Simulation summary

harmonic transition-state theory on RPBE//rev-vdW-DF2 predicts that the reaction Al(EtCp)* → Al* + (EtCp)* on Al/Ir-terminated IrAl(110) (remark: the saddle has no imaginary mode on a rigid slab) has a log10 kf(200 °C) in s⁻¹ of -6.0, a log10 kf(300 °C) in s⁻¹ of -2.8, a log10 kf(400 °C) in s⁻¹ of -0.6, a log10 of the site-normalized backward rate constant in s⁻¹ at unit coverages, 300 °C of 7.8 and a log₁₀ of the surface reaction probability per collision from the gas phase at 300 °C of 0.0. harmonic transition-state theory on rev-vdW-DF2 predicts that the reaction MoOF3* → MoF3* + O* on Mo(111) (remark: this method missed its lab check on barriers) has a log10 kf(200 °C) in s⁻¹ of 5.6, a log10 kf(300 °C) in s⁻¹ of 6.8, a log10 kf(400 °C) in s⁻¹ of 7.7 and a log10 of the site-normalized backward rate constant in s⁻¹ at unit coverages, 300 °C of 3.2. harmonic transition-state theory on rev-vdW-DF2 predicts that Br atom transfer from adsorbed TaBr₃ to the Al-terminated Al₃Ta(110) surface, leaving TaBr₂* (remark: this method missed its lab check on barriers) has a log10 kf(200 °C) in s⁻¹ of 9.5, a log10 kf(300 °C) in s⁻¹ of 10.0, a log10 kf(400 °C) in s⁻¹ of 10.4 and a log10 of the site-normalized backward rate constant in s⁻¹ at unit coverages, 300 °C of 8.9. harmonic transition-state theory on rev-vdW-DF2 predicts that CH₂C* decomposition to CH₂* and C* over Si/Ti-terminated TiSi₂(131) (C54 phase, a < b < c) (remark: this method missed its lab check on barriers) has a log10 kf(200 °C) in s⁻¹ of -3.8, a log10 kf(300 °C) in s⁻¹ of -0.8 and a log10 kf(400 °C) in s⁻¹ of 1.3. harmonic transition-state theory on RPBE//rev-vdW-DF2 gives the reaction Ru(C6H6)(chd)* → Ru(C6H6)* + chd* on Ru(0001) precovered with 10.1 H per nm² (1.59 nm² cell, chd: 1,3-cyclohexadiene) (remark: the search may have missed a lower arrangement of the layer; only an estimate, as no saddle converged; may be too fast, as any rise to the separated fragments isn't counted; the reactant is unbound in this method, so this means little) a log10 kf(200 °C) in s⁻¹ of -43.4, a log10 kf(300 °C) in s⁻¹ of -33.3 and a log10 kf(400 °C) in s⁻¹ of -26.3. harmonic transition-state theory on r2SCAN+rVV10//rev-vdW-DF2 predicts that Co(CO)₂(NO)* dissociation into Co(CO)(NO)* and CO* on the Al/Co-terminated CoAl(110) surface (remark: the same calculation in rev-vdW-DF2 missed its lab check on barriers; the energy of spin polarization is rev-vdW-DF2's; the slab's lower magnetic state isn't used) has a log10 kf(200 °C) in s⁻¹ of 9.8, a log10 kf(300 °C) in s⁻¹ of 10.3, a log10 kf(400 °C) in s⁻¹ of 10.6 and a log10 of the site-normalized backward rate constant in s⁻¹ at unit coverages, 300 °C of 6.2. harmonic transition-state theory on RPBE//rev-vdW-DF2 gives the reaction IrO(chd)* → IrO* + chd* on Ir(211) (chd: 1,3-cyclohexadiene) (remark: DFT didn't follow the whole path) a log10 kf(200 °C) in s⁻¹ of 11.9, a log10 kf(300 °C) in s⁻¹ of 12.1, a log10 kf(400 °C) in s⁻¹ of 12.2 and a log10 of the site-normalized backward rate constant in s⁻¹ at unit coverages, 300 °C of -1.4. harmonic transition-state theory on r2SCAN+rVV10//rev-vdW-DF2 gives PO* → O* + P* on Al/Rh-terminated RhAl(110) (remark: the same calculation in rev-vdW-DF2 missed its lab check on barriers) a log10 kf(200 °C) in s⁻¹ of 6.3, a log10 kf(300 °C) in s⁻¹ of 7.5, a log10 kf(400 °C) in s⁻¹ of 8.3 and a log10 of the site-normalized backward rate constant in s⁻¹ at unit coverages, 300 °C of 6.2. harmonic transition-state theory on optB88-vdW//rev-vdW-DF2 gives the reaction CH* → C* + H* on Al/Sc-terminated Al3Sc(111) precovered with 14.6 N per nm² (1.16 nm² cell) (remark: the same calculation in rev-vdW-DF2 missed its lab check on clean surfaces' barriers; the surface itself rearranges; the layer rearranges into a lower form than its reference; the layer has a lower arrangement that the search missed; the barrier may be too high, as the path starts above the reactants' lowest state; counts from the reactant's rearranged layer; may include a further rebuilding of the surface) a log10 kf(200 °C) in s⁻¹ of -5.5, a log10 kf(300 °C) in s⁻¹ of -2.2 and a log10 kf(400 °C) in s⁻¹ of 0.1. harmonic transition-state theory on optB88-vdW//rev-vdW-DF2 gives the reaction NiCp2* → Ni(cyclo[CCHCHCHCH])(Cp)* + H* on Ni(111) (remark: the same calculation in rev-vdW-DF2 missed its lab check on barriers) a log10 kf(200 °C) in s⁻¹ of 4.6, a log10 kf(300 °C) in s⁻¹ of 6.1, a log10 kf(400 °C) in s⁻¹ of 7.1, a log10 of the site-normalized backward rate constant in s⁻¹ at unit coverages, 300 °C of -9.4 and a log₁₀ of the surface reaction probability per collision from the gas phase at 300 °C of 0.0. harmonic transition-state theory on r2SCAN+rVV10//rev-vdW-DF2 predicts that the reaction CH3NH2* → CH2NH2* + H* on Si-terminated tetragonal WSi2(112) (remark: the same calculation in rev-vdW-DF2 missed its lab check on barriers) has a log10 kf(200 °C) in s⁻¹ of -4.7, a log10 kf(300 °C) in s⁻¹ of -1.5, a log10 kf(400 °C) in s⁻¹ of 0.7, a log10 of the site-normalized backward rate constant in s⁻¹ at unit coverages, 300 °C of -2.1 and a log₁₀ of the surface reaction probability per collision from the gas phase at 300 °C of -6.2. harmonic transition-state theory on rev-vdW-DF2 gives CH₃C* → CH₂C* + H* on Co/Si-terminated CoSi(100) (remark: this method missed its lab check on barriers) a log10 kf(200 °C) in s⁻¹ of 6.1, a log10 kf(300 °C) in s⁻¹ of 7.2, a log10 kf(400 °C) in s⁻¹ of 8.0 and a log10 of the site-normalized backward rate constant in s⁻¹ at unit coverages, 300 °C of 9.9.